Formula & Space group & Method & Result \\
\hline
K2Sr3Si3O10 & C2/c & r2SCAN & energy above hull 0.0 meV/atom; cohesive energy 5.80 eV/atom; density 3.73 g/cm³ \\
CsHgPaCl6 & P-31c, #163 & r²SCAN+rVV10 & formation energy -1.96 eV/atom \\
LiScZrS4 & Imma, #74 & r2SCAN & formation energy -1.93 eV/atom \\
CaLa2Ni2 & P4/mbm, #127 & r2SCAN & volume 25.0 Å³/atom \\
Zr4CuInC2 & P-6m2, #187 & r2SCAN & interband ε2 (3 eV) 15; interband ε2 (5 eV) 10 \\
Ca2Rh4Ga3Ge & P-4m2 & r2SCAN & unscreened plasma energy of free electrons 3.78 eV; least unscreened plasma energy over polarisations 2.86 eV; lowest plasmon 13.08 eV; plasmonic quality −ε1/ε2 at 633 nm 0.31; sunlight absorbed by an opaque piece 37 %; daylight through a 10 nm film 26 % \\
Ti2CoAl3 & P63/mmc, #194 & r2SCAN & interband ε2 (3 eV) 12; interband ε2 (5 eV) 10 \\
Ni4Pt3 & R3, #146 & r2SCAN & mean Bader basin volume (Ni) 10.4 Å³; mean Bader basin volume (Pt) 16.1 Å³ \\
Tl2PuO2F4 & C2/m, #12 & HSE06 & computed band gap 3.15 eV \\
Li3GdP2 & P-3m1, #164 & r2SCAN & magnetic moment 0.00 μB/atom \\
Ba2AgO2Br & R-3m & r²SCAN+rVV10 shifted to the HSE06 gap & refractive index at long wavelengths 1.90; electronic permittivity 3.60; refractive index at 589 nm 1.95; birefringence at long wavelengths 0.024; birefringence at 589 nm 0.034; Abbe number 22 \\
Sr6CdHf(BO3)6 & R-3, #148 & r2SCAN & mean Bader charge (Sr) 1.66 e; mean Bader charge (Cd) 1.38 e; mean Bader charge (Hf) 2.73 e; mean Bader charge (B) 2.40 e; mean Bader charge (O) -1.58 e \\